formula  case  functional  remark  result
amorphous mixed oxide of indium, gallium and zinc in the atomic proportions 1:2:1  O atom (of a hydroxyl; neighbours Ga at 2.15 Å (which has 5 O), In at 2.19 Å (6 O), In at 2.27 Å (3 O); H at 0.969 Å; 0.97 Å from the defect) at interstitial H (charge -1; as a hydroxyl; nearest metals In at 2.6 Å, Ga at 2.6 Å, In at 2.6 Å, Ga at 2.9 Å and Ga at 3.3 Å)  HSE06 on r2SCAN geometries  such values missed their lab check; a learned potential made the glass; metals trap two of the electrons, and in HSE06 such forms are almost never as stable as charge +1; includes a lasting rearrangement of the glass  ¹⁷O quadrupole coupling C_Q (eQV_zz/h) -5.75 MHz; quadrupolar asymmetry parameter ηQ 0.26
gaseous MoO2Cl⁻  triplet, anion of: chlorodioxomolybdenum  ωB97M-V//ωB97X-D3(BJ)  the singlet is spin-contaminated, so the true gap may differ much; a ground state's spin is unsure  Eel(S = 0) − Eel(S = 1) 0.05 eV
V_O + F near the interface of a-SiO₂ on a-InGaZnO₄ (model 2)  2.3 Å into the amorphous InGaZnO4 from interface 1  hybrid DFT (HSE06)  one site in one model  net spin moment of the cell at charge +1 0.00 μB; nearest-neighbor distance of the F atom, to Ga, charge state +1 1.986 Å; IAO partial charge on F (charge state +1) -0.56 e
α-Al₂O₃  chlorine–carbon defect pair (Cl(O)–C(O)), charge +1, atom: C with 4 Al at 1.97 to 2.08 Å and 1 Cl at 1.99 Å, part of the defect  PBEsol ΔSCF on r2SCAN geometries  such values missed their lab check; less sure, as charge may have moved towards the hole  C 1s XPS chemical shift vs. C on the Al site (q = +1) -7.56 eV